Relaxed structures from a DFT study of N2H4 adsorbed on Mo(110) precovered with 2.9 (CH3)3CN per nm²

They can include metastable forms and reference structures, such as a clean host or a free molecule. Learned potentials proposed many of the starting structures, and made any amorphous part.

A slab (C20H49Mo100N7), relaxed in rev-vdW-DF2 with the first 50 atoms held:
176
Lattice="13.6343 0 0 -4.5448 12.8545 0 0 0 25" pbc="T T F"
Mo 0 0 6
Mo 2.727 0 6
Mo 5.454 0 6
Mo 8.181 0 6
Mo 10.907 0 6
Mo -0.909 2.571 6
Mo 1.818 2.571 6
Mo 4.545 2.571 6
Mo 7.272 2.571 6
Mo 9.998 2.571 6
Mo -1.818 5.142 6
Mo 0.909 5.142 6
Mo 3.636 5.142 6
Mo 6.363 5.142 6
Mo 9.089 5.142 6
Mo -2.727 7.713 6
Mo 0 7.713 6
Mo 2.727 7.713 6
Mo 5.454 7.713 6
Mo 8.181 7.713 6
Mo -3.636 10.284 6
Mo -0.909 10.284 6
Mo 1.818 10.284 6
Mo 4.545 10.284 6
Mo 7.272 10.284 6
Mo 0.909 1.286 8.226
Mo 3.636 1.286 8.226
Mo 6.363 1.286 8.226
Mo 9.089 1.286 8.226
Mo 11.816 1.286 8.226
Mo 0 3.856 8.226
Mo 2.727 3.856 8.226
Mo 5.454 3.856 8.226
Mo 8.181 3.856 8.226
Mo 10.907 3.856 8.226
Mo -0.909 6.427 8.226
Mo 1.818 6.427 8.226
Mo 4.545 6.427 8.226
Mo 7.272 6.427 8.226
Mo 9.999 6.427 8.226
Mo -1.818 8.998 8.226
Mo 0.909 8.998 8.226
Mo 3.636 8.998 8.226
Mo 6.363 8.998 8.226
Mo 9.089 8.998 8.226
Mo -2.727 11.569 8.226
Mo 0 11.569 8.226
Mo 2.727 11.569 8.226
Mo 5.454 11.569 8.226
Mo 8.181 11.569 8.226
Mo 1.821 2.574 10.397
Mo 9.996 2.584 10.445
Mo 11.817 5.123 10.405
Mo 5.465 7.713 10.444
Mo -3.632 10.299 10.441
Mo 1.83 10.273 10.396
Mo 7.28 10.266 10.44
Mo 2.727 0.014 10.457
Mo 8.182 0.01 10.469
Mo 13.628 0.002 10.467
Mo -0.909 2.57 10.46
Mo 4.54 2.574 10.464
Mo 7.279 2.557 10.462
Mo 0.909 5.131 10.475
Mo 3.646 5.146 10.479
Mo 6.364 5.117 10.455
Mo 9.086 5.135 10.467
Mo -2.722 7.717 10.469
Mo -0.001 7.703 10.472
Mo 2.742 7.718 10.474
Mo 8.173 7.718 10.471
Mo -0.899 10.281 10.463
Mo 4.542 10.284 10.454
Mo 0.92 12.847 10.461
Mo 6.363 12.851 10.481
Mo 10.098 6.426 12.532
Mo 0.929 1.312 12.621
Mo 3.625 1.27 12.579
Mo 5.522 3.833 12.646
Mo 10.961 3.836 12.637
Mo 0.013 3.883 12.577
Mo 1.818 6.429 12.604
Mo 0.927 9.023 12.649
Mo 3.63 8.964 12.588
Mo 6.334 9.018 12.625
Mo -2.67 11.512 12.586
Mo 2.703 11.514 12.618
Mo 5.526 11.507 12.578
Mo 0.007 11.557 12.571
Mo 9.074 1.199 12.655
Mo 6.326 1.279 12.658
Mo 11.755 1.299 12.653
Mo 2.734 3.808 12.652
Mo 8.17 3.918 12.669
Mo -0.892 6.441 12.655
Mo 4.535 6.395 12.662
Mo 7.304 6.479 12.657
Mo -1.845 9.011 12.654
Mo 9.09 9.032 12.671
Mo 8.226 11.612 12.671
N 7.648 0.257 13.961
N 13.186 0.423 13.953
N 4.121 4.728 13.955
N -0.444 8.056 13.952
N 7.709 8.091 13.971
N 10.332 3.824 14.835
N 8.883 3.992 14.832
H 10.521 2.828 15.03
H 8.692 4.974 15.059
H 3.644 10.714 15.302
H 1.315 11.564 15.338
H 5.023 11.845 15.319
C 13.364 0.474 15.437
H 0.565 2.49 15.374
C 4.065 4.643 15.448
C -0.425 8.002 15.442
H 6.346 9.927 15.432
H 8.849 10.079 15.4
H -3.43 11.636 15.38
C 3.083 12.822 15.427
H 1.911 0.368 15.466
H 5.108 2.734 15.539
H 2.662 2.988 15.507
H 8.454 3.394 15.549
H 1.88 4.589 15.544
H 1.351 6.773 15.484
H -2.359 6.999 15.544
C 7.701 8.239 15.459
H 5.512 8.371 15.539
H 6.179 4.157 15.596
H 10.78 4.415 15.55
H -0.953 5.894 15.571
H 1.688 8.521 15.608
H -1.909 9.594 15.629
H 5.498 0.42 15.66
H 12.463 2.44 15.719
H 7.15 6.141 15.71
H 3.439 6.718 15.673
H 9.831 8.623 15.65
H -0.23 10.153 15.705
C 4.022 11.651 15.743
H 5.187 6.457 15.759
H 7.517 11.612 15.781
C -3.497 12.642 15.83
H 11.245 0.328 15.853
H 9.109 1.471 15.908
C -0.214 1.933 15.913
C 5.214 3.753 15.944
C 2.747 4.012 15.906
C -1.337 6.865 15.935
C 0.998 7.721 15.925
C 6.395 8.924 15.884
C 8.878 9.106 15.91
C 1.661 12.46 15.88
H 7.383 2.023 16.047
C 4.216 6.039 16.048
H 8.889 6.523 16.007
C -0.908 9.343 16.011
C 7.85 6.874 16.139
C 7.627 12.651 16.117
C 8.087 1.195 16.221
H 4.13 11.508 16.832
H -3.417 12.537 16.924
H -0.004 1.978 16.995
H 5.22 3.704 17.045
H 2.704 3.963 17.007
H -1.37 6.845 17.037
H 1.037 7.627 17.023
H 6.345 9.033 16.98
H 8.851 9.276 17
H 1.642 12.247 16.962
H 4.162 6.007 17.149
H -0.946 9.307 17.112
H 7.664 6.944 17.223
H 7.743 12.658 17.213
H 8.104 0.98 17.3
